Task: estimate the PBEsol result for a neutral Se-on-Ga antisite in a sheet of GaSe (36-atom cell).
Answer: net spin moment of the cell 1 μB and largest spin moment on one atom 0.167 μB

Task: estimate the mBJ result for Mn substituting for Zn in Zn2SSe (P-4m2) (25% Mn).
Answer: net spin moment of the cell 5 μB and largest spin moment on one atom 4.386 μB

Task: estimate the LDA+U result for sulfur-site selenium in orthorhombic MnS (Cmc2<sub>1</sub>) (1 in 16).
Answer: net spin moment of the cell 0.000 μB and largest spin moment on one atom 4.400 μB

Task: estimate the PBE result for a neutral vacancy on the rubidium sublattice in B1 RbH (32-atom cell).
Answer: net spin moment of the cell 0.963 μB and largest spin moment on one atom 0.037 μB